## CoAl in Pm-3m, Ar trapped at a vacancy of Al, Ar next to 8 Co and 6 Al
PBEsol on rescaled r2SCAN geometries results
remark: not checked against measurements; run without spin, though r2SCAN would give the crystal moments; the small cell strains the interstitial, raising its energy
binding energy of interstitial argon to the vacancy excluding ZPE (positive for attraction): 6.70 eV
Eb(Ar–vacancy) for interstitial Ar (positive = bound, incl. r²SCAN ZPE): 6.73 eV